Simulation summary

amorphous InGaZnO4 cooled from the melt at 270 K/ps, Zn atom (bonded to 5 O at 1.94 to 2.24 Å), no defects, quench #3 by HSE06 on r2SCAN geometries (remark: such values missed their lab check; a learned potential made the glass) => quadrupole coupling C_Q of ⁶⁷Zn 24.0 MHz
amorphous In-Ga-Zn-O (In:Ga:Zn = 1:3:6), Zn atom (bonded to 4 O; 3.31 Å from the defect) at an O vacancy (charge 0; the missing O was bonded to 2 Ga and 2 Zn; nearest metals Ga at 1.4 Å, Ga at 1.6 Å, Zn at 2.1 Å, Zn at 2.5 Å and Zn at 3.3 Å) by HSE06 on r2SCAN geometries (remark: such values missed their lab check; a learned potential made the glass) => quadrupole coupling C_Q of ⁶⁷Zn -17.9 MHz
amorphous In-Ga-Zn-O (In:Ga:Zn = 1:1:4), Zn atom (bonded to 4 O; 2.97 Å from the defect) at interstitial H (charge -1; as H on metal; nearest metals Zn at 1.6 Å, Zn at 1.8 Å, In at 2.9 Å, Zn at 3.0 Å and In at 3.3 Å) by LAK on r2SCAN geometries (remark: such values missed their lab check; a learned potential made the glass; usually not the lowest form at this charge) => quadrupole coupling C_Q of ⁶⁷Zn 24.3 MHz
amorphous Ga-Zn oxide (Ga:Zn = 1:5), Zn atom (bonded to 4 O; 3.75 Å from the defect) at an O vacancy (charge +2; the missing O was bonded to 4 Zn; nearest metals Zn at 2.4 Å, Zn at 2.5 Å, Zn at 2.5 Å, Zn at 2.7 Å and Zn at 3.6 Å) by HSE06 on r2SCAN geometries (remark: such values missed their lab check; a learned potential made the glass) => quadrupole coupling C_Q of ⁶⁷Zn 29.9 MHz
amorphous In-Ga-Zn-O (In:Ga:Zn = 3:1:2), Zn atom (bonded to 4 O at 1.90 to 2.00 Å), no defects, quench #7 by HSE06 on r2SCAN geometries (remark: such values missed their lab check; a learned potential made the glass) => quadrupole coupling C_Q of ⁶⁷Zn 16.6 MHz
amorphous In-Ga-Zn oxide (In:Ga:Zn = 5:1:3), Zn atom (bonded to 4 O at 1.90 to 2.01 Å), defect-free, quenched sample 2 by r²SCAN (remark: such values missed their lab check; a learned potential made the glass) => quadrupole coupling C_Q of ⁶⁷Zn 16.8 MHz, field-gradient asymmetry η 0.27
amorphous In-Ga-Zn-O (In:Ga:Zn = 1:1:2), Zn atom (bonded to 4 O; 3.19 Å from the defect) at an O vacancy holding two H (charge 0; as two H on metals; the missing O was bonded to 2 In and 2 Zn; nearest metals Zn at 1.8 Å, In at 2.2 Å, In at 2.4 Å, Zn at 3.0 Å and Ga at 3.4 Å) by LAK on r2SCAN geometries (remark: such values missed their lab check; a learned potential made the glass) => quadrupole coupling C_Q of ⁶⁷Zn -16.2 MHz
a-InZnO (In:Zn = 1:2), Zn atom (bonded to 5 O; to 4 O without the defect; 2.53 Å from the defect) at interstitial H (charge -1; as a hydroxyl; nearest metals Zn at 2.5 Å, Zn at 2.5 Å, Zn at 2.6 Å, Zn at 2.6 Å and In at 2.7 Å) by LAK on r2SCAN geometries (remark: such values missed their lab check; a learned potential made the glass; it may ionize in a larger cell; metals trap two of the electrons, and in HSE06 such forms are almost never as stable as charge +1) => quadrupole coupling C_Q of ⁶⁷Zn -12.8 MHz